Calculated properties

Task: estimate the r2SCAN-D4/SMD//B3LYP-D4 result for Si–O bond cleavage by aqueous F⁻ in SiF3-OGe(OH)3 (a cluster model of SiGe oxide) (1 M etchant, 3 more waters treated explicitly, associative channel) (remark: this method missed its lab check).
Answer: Gibbs energy of the fourth transition state relative to the separated reactants (Si-O breaks, 25 °C) -18.3 kJ/mol and Gibbs energy of the product complex relative to the separated reactants (25 °C) -37.3 kJ/mol

Task: estimate the PBE0-D3(BJ)/SMD//B3LYP-D4 result for the rupture of the Si–N linkage upon HF2⁻ attack on Si(NH2)3–NHSiH3 (a molecular model of silicon nitride) in aqueous media (1 M etchant, 3 more waters treated explicitly, associative channel) (remark: this method missed its lab check).
Answer: Gibbs energy of the fourth transition state relative to the separated reactants (Si-N breaks, 25 °C) 17.2 kJ/mol and Gibbs energy of the product complex relative to the separated reactants (25 °C) -21.6 kJ/mol

Q: What does LC-ωPBE-D3(BJ)/SMD//B3LYP-D4 give for hydrolysis of the Si–N bond in the silicon nitride cluster model SiF3-NHSiH3 by water in aqueous solution (associative reaction in pure water with 3 more waters included explicitly) (remark: this method missed its lab check; no saddle was found, so a constrained structure stands in for it)?
A: The Gibbs energy of the fourth transition state relative to the separated reactants (Si-N breaks, 25 °C) is -3.0 kJ/mol.

Task: estimate the ωB97M-V/SMD//B3LYP-D4 result for the Si–N scission of a water-solvated silicon nitride cluster (Si(NH2)2F-NHSiH3) by HF in combination with the H3O⁺ cation (3 additional explicit water molecules, 1 M preassociated etchant, associative pathway) (remark: this method missed its lab check).
Answer: Gibbs energy of the fourth transition state relative to the separated reactants (2 H transfers, 25 °C) -90.9 kJ/mol, Gibbs energy of the fourth intermediate relative to the separated reactants (adduct, 25 °C) -147.7 kJ/mol, Gibbs energy of the fifth transition state relative to the separated reactants (Si-N breaks, 25 °C) -121.0 kJ/mol and Gibbs energy of the product complex relative to the separated reactants (25 °C) -162.5 kJ/mol

Q: What does DLPNO-CCSD(T)/CBS//B3LYP-D4 plus ωB97M-V/SMD solvation give for the aqueous Si(OH)3-OSi(OH)3 + HF + H3O⁺ reaction (Si–O cleavage, SiO2 cluster model) (3 additional explicit water molecules, 1 M preassociated etchant, associative pathway) (remark: this method missed its lab check; in ωB97M-V/SMD it lies below a neighboring minimum, so is no barrier from that side)?
A: The Gibbs energy of the fourth transition state relative to the separated reactants (Si-O breaks, 25 °C) is 35.6 kJ/mol.

Q: What does ωB97M-V/C-PCM//B3LYP-D4 give for the aqueous etch step in which H2O, aided by ethylenediamine (en), breaks the Si-O bond of the SiO2 model cluster Si(OSiH3)F2-OSiH3 (1 M etchant, 3 more waters treated explicitly, associative channel) (remark: this method missed its lab check)?
A: The Gibbs energy of the fourth transition state relative to the separated reactants (Si-O breaks, 25 °C) is 25.5 kJ/mol and the Gibbs energy of the product complex relative to the separated reactants (25 °C) is 0.4 kJ/mol.

Q: What does DLPNO-CCSD(T)/CBS//B3LYP-D4 plus ωB97M-V/SMD solvation give for Si nitride Si-N bond cleavage by F⁻ (SiF3-NHSiH3 cluster, water as solvent) (1 M etchant, 3 more waters treated explicitly, associative channel) (remark: this method missed its lab check)?
A: The Gibbs energy of the fourth transition state relative to the separated reactants (Si-N breaks, 25 °C) is -29.5 kJ/mol and the Gibbs energy of the product complex relative to the separated reactants (25 °C) is -47.8 kJ/mol.

Q: What does ωB97M-V/C-PCM//B3LYP-D4 give for the reaction of the HF2⁻ anion with GeCl3–OGeH3 (model compound for GeO2) that cleaves the Ge–O linkage in water (1 M etchant, 3 more waters treated explicitly, associative channel) (remark: this method missed its lab check)?
A: The Gibbs energy of the fourth transition state relative to the separated reactants (Ge-O breaks, 25 °C) is 11.7 kJ/mol and the Gibbs energy of the product complex relative to the separated reactants (25 °C) is -36.3 kJ/mol.

Q: What does ωB97M-V/SMD//B3LYP-D4 give for the aqueous cleavage of the Si-Si bond of SiH(OSiH3)2-SiH3 (a cluster model of silicon's native oxide) by F⁻ (1 M etchant, 3 more waters treated explicitly, associative channel) (remark: this method missed its lab check)?
A: The Gibbs energy of the fourth transition state relative to the separated reactants (H transfer, 25 °C) is 47.2 kJ/mol and the Gibbs energy of the product complex relative to the separated reactants (25 °C) is -93.6 kJ/mol.

Task: estimate the LC-ωPBE-D3(BJ)/SMD//B3LYP-D4 result for the rupture of the Si–N linkage upon H2F3⁻ attack on SiF3–N(SiH3)2 (a molecular model of silicon nitride) in aqueous media (1 M etchant, 3 more waters treated explicitly, associative channel) (remark: this method missed its lab check; no saddle was found, so a constrained structure stands in for it).
Answer: Gibbs energy of the fourth transition state relative to the separated reactants (Si-N breaks, 25 °C) -42.7 kJ/mol

Q: What does ωB97M-V/SMD//B3LYP-D4 give for the Si-N cleavage reaction in the SiN_x wet etch by aqueous HF (model cluster Si(NH2)2(OH)-NHSiH3) (1 M etchant, 3 more waters treated explicitly, associative channel) (remark: this method missed its lab check)?
A: The Gibbs energy of the fourth transition state relative to the separated reactants (Si-F forms, 25 °C) is -11.9 kJ/mol, the Gibbs energy of the fourth intermediate relative to the separated reactants (adduct, 25 °C) is -65.8 kJ/mol, the Gibbs energy of the fifth intermediate relative to the separated reactants (adduct, 25 °C) is -18.7 kJ/mol, the Gibbs energy of the sixth transition state relative to the separated reactants (H transfer, 25 °C) is -13.5 kJ/mol, the Gibbs energy of the sixth intermediate relative to the separated reactants (adduct, 25 °C) is -14.4 kJ/mol and the Gibbs energy of the product complex relative to the separated reactants (25 °C) is -90.8 kJ/mol.

Task: estimate the ωB97M-V/C-PCM//B3LYP-D4 result for the aqueous GeCl3-OGeH3 + HF + H3O⁺ reaction (Ge–O cleavage, GeO2 cluster model) (3 additional explicit water molecules, 1 M preassociated etchant, associative pathway) (remark: this method missed its lab check).
Answer: Gibbs energy of the fourth transition state relative to the separated reactants (Ge-O breaks and H transfer, 25 °C) 47.3 kJ/mol and Gibbs energy of the product complex relative to the separated reactants (25 °C) 49.1 kJ/mol

Task: estimate the ωB97M-V/SMD//B3LYP-D4 result for the aqueous cleavage of the Si-O bond of SiF3-OSiH3 (a cluster model of SiO2) by H2F3⁻ (3 further explicit waters, etchant at 1 mol/L, associative path) (remark: this method missed its lab check).
Answer: Gibbs energy of the fourth transition state relative to the separated reactants (Si-O breaks, 25 °C) -17.7 kJ/mol and Gibbs energy of the product complex relative to the separated reactants (25 °C) -39.9 kJ/mol

Task: estimate the ωB97M-V/SMD//B3LYP-D4 result for the aqueous cleavage of the Si-O bond of Si(CH2Cl)(OH)2-OSiH3 (a cluster model of a low-k film or a silane's monolayer) by HF with H3O⁺ (3 additional explicit water molecules, 1 M preassociated etchant, associative pathway) (remark: this method missed its lab check; the vibrations don't confirm a saddle).
Answer: Gibbs energy of the fourth transition state relative to the separated reactants (Si-O breaks, 25 °C) 41.7 kJ/mol

Task: estimate the ωB97M-V/SMD//B3LYP-D4 result for aqueous-phase OH⁻ attack cleaving the Si–O linkage of a SiF3-OAs(OH)2 cluster representing arsenic-doped oxide (1 M etchant, 3 more waters treated explicitly, associative channel) (remark: this method missed its lab check; in ωB97M-V/SMD it lies below a neighboring minimum, so is no barrier from that side).
Answer: Gibbs energy of the fourth transition state relative to the separated reactants (H transfer, 25 °C) -17.7 kJ/mol and Gibbs energy of the fifth transition state relative to the separated reactants (Si-O breaks and H transfer, 25 °C) -20.8 kJ/mol

Task: estimate the PBE0-D3(BJ)/SMD//B3LYP-D4 result for the Si–Ge bond-breaking step for Si(OSiH3)(GeH3)2-GeH3 + HF2⁻ in aqueous solution (cluster model of the SiGe underlying the native oxide) (1 M etchant, 3 more waters treated explicitly, associative channel) (remark: this method missed its lab check).
Answer: Gibbs energy of the fourth transition state relative to the separated reactants (2 H transfers, 25 °C) 65.5 kJ/mol and Gibbs energy of the product complex relative to the separated reactants (25 °C) -43.9 kJ/mol

Task: estimate the r2SCAN-D4/SMD//B3LYP-D4 result for H3PO4-mediated Si–N bond hydrolysis in Si(NH2)3–N(CH3)SiH3 (SiCN cluster model) in water (1 M etchant, 3 more waters treated explicitly, associative channel) (remark: this method missed its lab check).
Answer: Gibbs energy of the fourth transition state relative to the separated reactants (Si-O forms, 25 °C) -22.5 kJ/mol, Gibbs energy of the fourth intermediate relative to the separated reactants (adduct, 25 °C) -56.0 kJ/mol, Gibbs energy of the fifth intermediate relative to the separated reactants (adduct, 25 °C) -102.0 kJ/mol, Gibbs energy of the sixth transition state relative to the separated reactants (Si-O breaks, 25 °C) -31.6 kJ/mol, Gibbs energy of the sixth intermediate relative to the separated reactants (adduct, 25 °C) -55.1 kJ/mol and Gibbs energy of the seventh intermediate relative to the separated reactants (adduct, 25 °C) -68.2 kJ/mol

Task: estimate the ωB97M-V/C-PCM//B3LYP-D4 result for the aqueous SiF3-OSi(OSiH3)3 + HF + H3O⁺ reaction (Si–O cleavage, SiO2 cluster model) (3 additional explicit water molecules, 1 M preassociated etchant, associative pathway) (remark: this method missed its lab check).
Answer: Gibbs energy of the fourth transition state relative to the separated reactants (Si-O breaks, 25 °C) 67.0 kJ/mol and Gibbs energy of the product complex relative to the separated reactants (25 °C) 55.7 kJ/mol

Task: estimate the r2SCAN-D4/SMD//B3LYP-D4 result for the aqueous cleavage of the Si-N bond of Si(NH2)3-NHSiH3 (a cluster model of silicon nitride) by water (helped by acetic acid) (1 M etchant, 3 more waters treated explicitly, associative channel) (remark: this method missed its lab check).
Answer: Gibbs energy of the fourth transition state relative to the separated reactants (Si-N breaks, 25 °C) -13.5 kJ/mol and Gibbs energy of the product complex relative to the separated reactants (25 °C) -110.4 kJ/mol

Q: What does ωB97M-V/C-PCM//B3LYP-D4 give for Ge–Si bond oxidation by aqueous H2O2/HF in the Ge(SiH3)(OH)2-SiH3 cluster model of SiGe (3 extra explicit H2O, preassociated etchant at 1 mol/L, multistep oxidation) (remark: this method missed its lab check; no saddle was found, so a constrained structure stands in for it)?
A: The Gibbs energy of the fourth transition state relative to the separated reactants (Si-O forms, 25 °C) is 14.1 kJ/mol.

Q: What does ωB97M-V/C-PCM//B3LYP-D4 give for H3O⁺-mediated hydrolysis of the Si–C bond of the SiC or SiCO model cluster Si(CH2SiH3)2(OH)-CH2SiH3 in water (reactants plus 3 explicit H2O, etchant conc. 1 M, dissociative mechanism) (remark: this method missed its lab check; no saddle was found, so a constrained structure stands in for it; in ωB97M-V/SMD it lies below a neighboring minimum, so is no barrier from that side; probably too high, as the hydronium must stay beside the bond)?
A: The Gibbs energy of the fourth transition state relative to the separated reactants (Si-O forms and H transfer, 25 °C) is 105.3 kJ/mol.

Q: What does ωB97M-V/C-PCM//B3LYP-D4 give for the aqueous cleavage of the Si-O bond of Si(OSiH3)2(OH)-OSiH3 (a cluster model of SiO2) by water (helped by F⁻) (3 further explicit waters, etchant at 1 mol/L, associative path) (remark: this method missed its lab check)?
A: The Gibbs energy of the fourth transition state relative to the separated reactants (Si-O breaks, 25 °C) is 62.6 kJ/mol and the Gibbs energy of the product complex relative to the separated reactants (25 °C) is 17.8 kJ/mol.

Q: What does PBE0-D3(BJ)/SMD//B3LYP-D4 give for the aqueous cleavage of the Hf-N bond of Hf(NH2)3-NHHf(NH2)3 (a cluster model of a nitrogen-rich nitride of Hf) by HF2⁻ (extra explicit waters: 3, etchant: 1 M, path: new group binds to the metal first) (remark: this method missed its lab check; includes the metal's uptake of water; the metal may hold too few waters; forms with a further bridge, which can be much lower, were left out)?
A: The Gibbs energy of the fourth transition state relative to the separated reactants (Hf-N breaks, 25 °C) is -344.8 kJ/mol and the Gibbs energy of the product complex relative to the separated reactants (25 °C) is -392.7 kJ/mol.

Task: estimate the PBE0-D3(BJ)/SMD//B3LYP-D4 result for the aqueous cleavage of the Sn-O bond of Sn(CH3)(OH)2-OSn(OH)2CH3 (a cluster model of a tin-oxo resist) by HF2⁻ (extra explicit waters: 3, etchant: 1 M, path: new group binds to the metal first) (remark: this method missed its lab check; includes the metal's uptake of water; the metal may hold too few waters; forms with a further bridge, which can be much lower, were left out).
Answer: Gibbs energy of the fourth transition state relative to the separated reactants (Sn-O breaks, 25 °C) -11.2 kJ/mol and Gibbs energy of the product complex relative to the separated reactants (25 °C) -35.8 kJ/mol

Task: estimate the ωB97M-V/C-PCM//B3LYP-D4 result for the aqueous cleavage of the Si-N bond of SiF3-N(SiH3)2 (a cluster model of silicon nitride) by water (helped by NH4⁺) (1 M etchant, 3 more waters treated explicitly, associative channel) (remark: this method missed its lab check).
Answer: Gibbs energy of the fourth transition state relative to the separated reactants (Si-N breaks, 25 °C) 26.8 kJ/mol and Gibbs energy of the product complex relative to the separated reactants (25 °C) -7.8 kJ/mol

Task: estimate the LC-ωPBE-D3(BJ)/SMD//B3LYP-D4 result for the aqueous etch step in which acetic acid breaks the In-P bond of the InP model cluster In(OH)2(H2O)-PH2 (extra explicit waters: 3, etchant: 1 M, path: new group binds to the metal first) (remark: this method missed its lab check; in ωB97M-V/SMD it lies below a neighboring minimum, so is no barrier from that side; includes the metal's uptake of water; the metal may hold too few waters).
Answer: Gibbs energy of the fourth transition state relative to the separated reactants (In-P breaks, 25 °C) -3.5 kJ/mol

Q: What does r2SCAN-D4/SMD//B3LYP-D4 give for the aqueous cleavage of the Si-O bond of Si(OH)3-OAs(OH)2 (a cluster model of arsenic-doped oxide) by HF with H3O⁺ (3 additional explicit water molecules, 1 M preassociated etchant, associative pathway) (remark: this method missed its lab check)?
A: The Gibbs energy of the fourth transition state relative to the separated reactants (Si-O breaks, 25 °C) is 22.8 kJ/mol and the Gibbs energy of the product complex relative to the separated reactants (25 °C) is -13.5 kJ/mol.

Q: What does PBE0-D3(BJ)/SMD//B3LYP-D4 give for Si nitride Si-N bond cleavage by F⁻ (Si(NH2)2F-NHSiH3 cluster, water as solvent) (1 M etchant, 2 more waters treated explicitly, associative channel) (remark: this method missed its lab check; in ωB97M-V/SMD it lies below a neighboring minimum, so is no barrier from that side)?
A: The Gibbs energy of the fourth transition state relative to the separated reactants (H transfer, 25 °C) is 52.4 kJ/mol.

Q: What does PBE0-D3(BJ)/SMD//B3LYP-D4 give for aqueous Si-N scission with HF as the etching species (Si(NH2)3-NHSi(CH3)3 cluster for SiCN) (1 M etchant, 3 more waters treated explicitly, associative channel) (remark: this method missed its lab check)?
A: The Gibbs energy of the fourth transition state relative to the separated reactants (Si-N breaks, 25 °C) is -14.5 kJ/mol and the Gibbs energy of the product complex relative to the separated reactants (25 °C) is -75.9 kJ/mol.

Task: estimate the ωB97M-V/C-PCM//B3LYP-D4 result for the cleavage of the Al–O bond of the aluminum silicate cluster model Al(OH)2(H2O)-OSi(OH)3 by HF2⁻ in water (extra explicit waters: 3, etchant: 1 M, path: new group binds to the metal first) (remark: this method missed its lab check; in ωB97M-V/SMD it lies below a neighboring minimum, so is no barrier from that side; includes the metal's uptake of water; the metal may hold too few waters; forms with a further bridge, which can be much lower, were left out).
Answer: Gibbs energy of the fourth transition state relative to the separated reactants (Al-O breaks, 25 °C) -61.0 kJ/mol

Q: What does ωB97M-V/C-PCM//B3LYP-D4 give for the aqueous cleavage of the Si-Si bond of SiH(NH2)2-SiH3 (a cluster model of silicon-rich nitride) by HF2⁻ (3 further explicit waters, etchant at 1 mol/L, associative path) (remark: this method missed its lab check)?
A: The Gibbs energy of the fourth transition state relative to the separated reactants (H transfer, 25 °C) is -0.3 kJ/mol and the Gibbs energy of the product complex relative to the separated reactants (25 °C) is -122.3 kJ/mol.

Task: estimate the LC-ωPBE-D3(BJ)/SMD//B3LYP-D4 result for the aqueous cleavage of the Si-O bond of Si(OH)F2-OSi(OH)3 (a cluster model of SiO2) by water (helped by H3PO4) (3 further explicit waters, etchant at 1 mol/L, associative path) (remark: this method missed its lab check).
Answer: Gibbs energy of the fourth transition state relative to the separated reactants (Si-O breaks, 25 °C) 57.7 kJ/mol and Gibbs energy of the product complex relative to the separated reactants (25 °C) 17.9 kJ/mol